[LAK] 4H-SiC (P63mc), Sb substituting for Si (site 1 of 2), 1 in 16 (remark: doubtful: it includes the strain energy of another functional's geometry): energy of substitution = 5.6 eV
[MACE-MPA-0 (machine-learned potential)] pyrite-type OsS₂, phosphorus substituting for sulfur (P_S), 1 in 32: energy of substitution = 0.0 eV
[DFT (PBEsol)] AlLiO₂ (P4₁2₁2, no. 92), sodium substituting for lithium (Na_Li), 1 in 8: energy of substitution = 1.0 eV
[r2SCAN+D3(BJ)] WMoS4 (P-6m2), Nb substituting for W, 1 in 4: energy of substitution = -0.9 eV